Computed values

compound & theory & H-Br distance (new bond, second product) [angstrom] & MBO of the newly formed H–Br bond in product 2 \\
\hline
formation of BBr$_2$ and HBr from BBr$_3$ and a free H atom via gas-phase abstraction & ωB97X-D3(BJ) & 1.42 & 0.99 \\